Simulation summary

Compound & Space group & Case & Theory & Remark & Result \\
\hline
TiSc2SiO7(010) surface & Cm & 12.9 Å film & DFT (PBE) & - & electron affinity 2.3 eV \\
InN & I4/mmm & neutral In interstitial, under -0.75% of biaxial strain in the (001) plane, 32-atom cell, In-rich & DFT (PBE) & doubtful & formation energy 8.0 eV \\